DFT results

Calculations on F⁻-induced Si–N scission of Si(OSiH3)2(NH2)-NHSiH3 (SiON cluster model) in water (1 M etchant, 3 more waters treated explicitly, associative channel) with LC-ωPBE-D3(BJ)/SMD//B3LYP-D4 (remark: this method missed its lab check) yield a relative Gibbs energy of intermediate 3 (adduct, 25 °C, separated reactants = 0) of 31.6 kJ/mol, a ΔG(INT4) vs. separated reactants (adduct, 25 °C) of 51.8 kJ/mol, a Gibbs energy change from the separated reactants to the fifth intermediate (adduct) at 25 °C of 63.7 kJ/mol, a TS6 Gibbs energy vs. free reactants (Si-N bond rupture, 25 °C) of 69.3 kJ/mol and a Gibbs free energy change from the separated reactants to the product complex at 25 °C of 16.3 kJ/mol. Calculations on an F atom (bonded to Si of the surface) of reacted BF3 (split into BF2 (on O) and F (on Si)) on amorphous SiO2 with 4.1 OH per nm² (coverage 0.69 per nm²) with PBEsol ΔSCF on r2SCAN+rVV10 geometries (remark: its lab check passed, but had no case like this; one small patch, and a learned potential made the glass; the surface is metastable, as it has a lower form; other products may be lower) yield a binding energy Eb of the fluorine 1s level with respect to the vacuum level of the surface without adsorbates (calibrated to one measured line) of 693.17 eV.